Simulation summary

Within DFT (r2SCAN), Hf2Au (I4/mmm) is found to have a C_abs/V of a small sphere in water (400–700 nm) of 13 μm²/μm³ and a C_abs/V of a small sphere in water (700–1350 nm) of 5.0 μm²/μm³.
Ca3Ni6Cu2Al (R-3m) was studied in DFT (r2SCAN), where its C_abs/V of a small sphere in water (400–700 nm) equals 20 μm²/μm³ and its C_abs/V of a small sphere in water (700–1350 nm) equals 4.5 μm²/μm³.
Within DFT (r2SCAN), Mg3Pd2Hg3 (P-62m) is found to have a C_abs/V of a small sphere in water (400–700 nm) of 16 μm²/μm³ and a C_abs/V of a small sphere in water (700–1350 nm) of 2.1 μm²/μm³.
CuZnSe2 (R3m) was studied in DFT (r2SCAN), where its C_abs/V of a small sphere in water (400–700 nm) equals 7.6 μm²/μm³ and its C_abs/V of a small sphere in water (700–1350 nm) equals 36 μm²/μm³.
Within DFT (r2SCAN), Zr3Ni6Ga2 (Im-3m) is found to have a C_abs/V of a small sphere in water (400–700 nm) of 15 μm²/μm³ and a C_abs/V of a small sphere in water (700–1350 nm) of 4.1 μm²/μm³.
LaRhSi (P213) was studied in DFT (r2SCAN), where its C_abs/V of a small sphere in water (400–700 nm) equals 17 μm²/μm³ and its C_abs/V of a small sphere in water (700–1350 nm) equals 4.1 μm²/μm³.
BaZnSn (P63/mmc) was studied in DFT (r2SCAN), where its C_abs/V of a small sphere in water (400–700 nm) equals 15 μm²/μm³ and its C_abs/V of a small sphere in water (700–1350 nm) equals 4.0 μm²/μm³.
Pd5Ge (Cmmm) was studied in DFT (r2SCAN), where its C_abs/V of a small sphere in water (400–700 nm) equals 17 μm²/μm³ and its C_abs/V of a small sphere in water (700–1350 nm) equals 3.8 μm²/μm³.
Within r2SCAN+rVV10, Sr2Bi3 (Pnna) is found to have a C_abs/V of a small sphere in water (400–700 nm) of 18 μm²/μm³ and a C_abs/V of a small sphere in water (700–1350 nm) of 6.4 μm²/μm³.
Cu3Ag (Pmmm) was studied in DFT (r2SCAN), where its C_abs/V of a small sphere in water (400–700 nm) equals 30 μm²/μm³ and its C_abs/V of a small sphere in water (700–1350 nm) equals 0.92 μm²/μm³.
Zr2TiPdN (P4/mmm) was studied in DFT (r2SCAN), where its C_abs/V of a small sphere in water (400–700 nm) equals 17 μm²/μm³ and its C_abs/V of a small sphere in water (700–1350 nm) equals 5.9 μm²/μm³.
CaAu5Al (I-4m2) was studied in DFT (r2SCAN), where its C_abs/V of a small sphere in water (400–700 nm) equals 22 μm²/μm³ and its C_abs/V of a small sphere in water (700–1350 nm) equals 4.3 μm²/μm³.